Computed values

PrSmO2Te (P4/nmm) | r2SCAN | crystallographic density Dx: 7.07 g/cm³ | formation energy with respect to competing phases: 3 meV atom⁻¹